When CuPSe₂ (C2/c) is calculated with r²SCAN+rVV10, the formation energy is -0.19 eV/atom.
We ran DD-r²SCANH with spin-orbit coupling on NASICON-type NaTi₂(AsO₄)₃ and found that its computed band gap is 5.64 eV.
We ran r²SCAN+rVV10 on copper(II) selenide (CuSe) (P6₃mc) (remark: with most of the surface rearranged) and found that its mean surface energy of the equilibrium shape is 0.54 J/m², its share of the equilibrium shape on its main form of face is 47 %, its flatness of the equilibrium shape is 1.16, its elongation of the equilibrium shape is 1, its sphericity of the equilibrium shape is 0.96 and its formation energy of a 5 nm particle is -0.074 eV per atom.
When RbY₂AsTe₂ (P-3m1) is calculated with r²SCAN+rVV10, the volume is 32.0 Å³/atom.
We ran r²SCAN+rVV10 on Nb3F7 (I4/mmm) and found that its shear modulus is 24 GPa and its Young's modulus is 59 GPa.
When LiSr₂Zn₂GaN₄ (P2₁/m) is calculated with r2SCAN, the bulk modulus is 110 GPa.
We ran r2SCAN on Mn₂RuAg (P4/nmm) and found that its formation energy is -0.08 eV/atom.
When CsTa₁₃GaTe₄ (Pmmm) is calculated with r2SCAN, the density is 11.73 g/cm³, the energy above competing phases is 99 meV/atom, the cohesive energy is 6.32 eV/atom and the states at Fermi level is 0.56 per eV per atom.
We ran r²SCAN+U+rVV10 on BiCuO2 (C2/c) and found that its volume is 16.4 Å³/atom.
When the (010) surface of BaLaHfTaO4N2 (Cmc21) is calculated with r²SCAN+rVV10, the semilocal ionisation energy is 2.02 eV and the semilocal electron affinity is -0.04 eV.
When TlBi₄V₅W₄O₃₂ (P1) is calculated with G₀W₀@r²SCAN, the computed band gap by G0W0 is 2.38 eV.
When LiCu15B16OSe31 (P1) is calculated with r²SCANh, the computed band gap is 2.31 eV.
We ran r2SCAN on a (101)-oriented BaIrIn₄ surface (Pmma) and found that its work function is 3.32 eV.
Experiment gives Mo2C (phase not stated) a bulk modulus of 307 GPa. We ran r2SCAN on dimolybdenum carbide (Mo₂C) (Pnnm) and found that its bulk modulus is 307 GPa.
We ran r²SCAN, against HSE06's band edges on interstitial H in MgWN2 (R3m) and found that its defect's donor level, below the conduction-band bottom is 0.58 eV, its defect's deepest level, from the nearer band edge is 0.58 eV, its defect's acceptor level, above the valence-band top is 1.11 eV and its formation energy of interstitial H⁺ at the valence-band top is 2.66 eV.
When a (111)-oriented ThB₂C₂ surface (P4/mbm) is calculated with r2SCAN, the surface energy is 1.48 J/m2.
We ran r²SCAN+rVV10 on Ca₄GeSe₅ (P2₁/m) and found that its formation energy is -1.89 eV/atom.
When MgAs₂O₆ (P4₂/mnm) is calculated with r²SCAN+rVV10, the volume is 9.3 Å³/atom.
We ran HSE06 on InAl₂SbAs₂ (Cmc2₁) and found that its computed least direct gap is 1.58 eV and its computed band gap with spin-orbit coupling is 1.47 eV.
When a (02-21)-oriented BaZnS₂ surface (P3₁21) is calculated with r2SCAN, the surface energy is 0.53 J/m2.
We ran optB86b-vdW on tungsten sulfoselenide (WSeS) (P31c) and found that its formation energy is -0.70 eV/atom.
When Hf₁₁Au₆N₆ (Pmmn) is calculated with r2SCAN, the bulk modulus is 194 GPa.
We ran r²SCAN+rVV10 on La₆SnTe₇ (P2₁) and found that its shear modulus is 31 GPa and its Young's modulus is 78 GPa.
When lanthanum magnesium titanate (La₂MgTiO₆) (P2₁/c) is calculated with PBEsol, the formation energy is -3.35 eV/atom.
When a (100)-oriented Ni₄B₂P surface (Pnma) is calculated with the study of adsorption in HSE06+D4 (starting from r²SCAN's structures), the adsorption energy of Cl by HSE06+D4 is -2.28 eV, the adsorption energy of OH by HSE06+D4 is -0.90 eV and the adsorption energy of Cl less that of OH by HSE06+D4 is -1.38 eV.
We ran r2SCAN on Zr₂Fe₂GeSi (Pmn2₁) and found that its formation energy is -0.66 eV/atom.
We ran r2SCAN on a (311)-oriented Ni₂InO₄ surface (Fd-3m) and found that its adsorption energy of H by r2SCAN is -1.61 eV, its adsorption energy of S by r2SCAN is 0.29 eV and its adsorption energy of H less that of S by r2SCAN is -1.90 eV.
We ran r2SCAN on Ca₃Cu₂Al₂O₅S₂ (I4/mmm) and found that its volume is 12.5 Å³/atom.
We ran r2SCAN on KTiW3Si8N16 (P-6m2) and found that its mean surface energy of the equilibrium shape is 0.69 J/m², its share of the equilibrium shape on its main form of face is 79 %, its flatness of the equilibrium shape is 7.87, its elongation of the equilibrium shape is 1, its sphericity of the equilibrium shape is 0.50 and its formation energy of a 5 nm particle is -1.032 eV per atom.
We ran r2SCAN on Zr₃Fe₃SiP₂ (P-62m) and found that its volume is 14.8 Å³/atom.
We ran r2SCAN on thulium(III) telluride (Tm₂Te₃) (Fddd) and found that its formation energy is -1.65 eV/atom.
When NaGeSi₁₂C₁₂H₉ (P1) is calculated with HSEsol, the volume is 11.6 Å³/atom.